DFT results

formula	space group	system	method	lowest q = 0 optical phonon frequency ν_opt (minus sign if imaginary) [cm⁻¹]
In2Ga2NSb3	No. 156	+2.4% shear strain between [11-20] and [0001]	GGA-PBEsol	24.51
InAl5As3P3	No. 156	-2% biaxial strain in the (0001) plane	HSE06	39.74